PET-OMat-S (machine-learned potential) predicts that the tantalum niobium molybdenum carbide Ta₂Nb₃MoC₆ (#156) (-3% biaxial strain in the (11-20) plane) has an energy relative to the unstrained cell of 36.52 meV/atom and a mean in-plane stress, positive in tension of -17.88 GPa.

GFN1-xTB (tight binding) gives the indium gallium nitride InGa₂N₃ (#156) (+2% biaxial strain in the (0001) plane, other dimensions held) an energy relative to the unstrained cell of 7.065 meV/atom and a mean in-plane stress, positive in tension of 3.794 GPa.

LAK predicts that CdHg5Te6 (P31m) (+2.25% shear strain between [1-100] and [0001]) has an energy relative to the unstrained cell of 0.568 meV/atom and a shear stress of 0.228 GPa.

PET-OMat-S (machine-learned potential) predicts that SnGe₃S₄ (#12) (-1% biaxial strain in the (001) plane) has an energy relative to the unstrained cell of 1.400 meV/atom and a mean in-plane stress, positive in tension of -1.089 GPa.